At the DFT-r2SCAN level, Zn₃Pt₂NiLa₃ (space group No. 189) shows a shortest Ni–Zn bond length of 2.57 Å, a shortest Pt–Zn bond length of 3.00 Å and a shortest La–Pt bond length of 3.01 Å.
According to r²SCAN+U+rVV10, VCeI₆ (space group No. 162) has a modulus of the Ce atomic spin moment with SO coupling of 0.29 μB, a modulus of the V atomic spin moment with SO coupling of 2.58 μB and a total spin magnetic moment with spin-orbit coupling of 3.01 μB per formula unit.
According to DFT-r2SCAN, Sn₂PdSc₆ (space group No. 189) has an average imaginary part of the interband relative permittivity (800–2500 nm) of 27.
According to r²SCAN+rVV10, LaCa₄Se₅ (space group No. 139) has an average Bader volume per Ca atom of 14.0 Å^3, an average Bader volume per La atom of 22.7 Å^3 and an average Bader volume per Se atom of 37.0 Å^3.
At the DFT-r2SCAN level, Ni₂Co₇La₃ (space group No. 166) shows a d(log moment)/d(log volume) of 0.99 and a B of 103 GPa.
At the DFT-r2SCAN level, PtRu₂Ta₃ (space group No. 51) shows a D(EF) of 0.73 per eV per atom.
According to DFT-r2SCAN, AuCu₅BaP₂ (space group No. 123) has a real relative permittivity (n² − k²) at 633 nm of 1.2 and an imaginary part of the relative permittivity at 633 nm of 15.
According to DFT-r2SCAN, Y2Pt4GeSi3 (space group P-4m2) has a D(EF) of 0.43 per eV per atom.
At the DFT-r2SCAN level, ScY₂SbO₇ (space group No. 74) shows a hole eff. mass (a direction) of 0.58 m_0, a mh* (∥ b) of 2.0 m_0 and a c-axis hole effective mass of 4.6 m_0.
At the r²SCAN+rVV10 level, C₁₀H₁₂N₂OS₂ (space group No. 2) shows a formation energy per atom of -0.06 eV per atom.
According to r²SCAN+rVV10, SnAg₂SrSe₂S₂ (space group No. 5) has a shear modulus of elasticity of 15.0 GPa, a Young modulus of 40.4 GPa, a Poisson ratio (ν) of 0.35, a density of 5.36 g/cm³, a B of 41.0 GPa and an A^U of 0.59.
At the DFT-r2SCAN level, Ag2AuZn3 (space group Fmmm) shows a ρλ figure of merit along the worst transport axis of 13.6 ×10⁻¹⁶ Ω m².
At the r²SCAN+rVV10 level, RbGeSbBr₆ (space group No. 149) shows a me* of 0.84 m_0.
According to DFT-r2SCAN, InMgCa₆ (space group No. 139) has a CIELAB lightness L* of 82, a CIE 1976 a* coordinate of 7, a b* of 13 and a chroma C* of 15.
According to r²SCAN+rVV10, Bi₃Te (space group No. 59) has a mean atomic volume of 33.5 Å^3/atom.
At the DFT-r2SCAN level, Na2Ca(SO4)2 (space group C2/c) shows a me*[010] of 0.52 m_0, an electron eff. mass (5° off the (100) normal) of 0.53 m_0 and an electron effective mass in a direction tilted 5 degrees from the c axis of 0.59 m_0.